Calculated properties

DFT-r2SCAN run on TiCo3B2 (space group P6/mmm) finished: formation energy from the elements = -0.37 eV per atom
DFT-r2SCAN run on Y2Ga2Si (space group C2/m) finished: formation energy from the elements = -0.75 eV per atom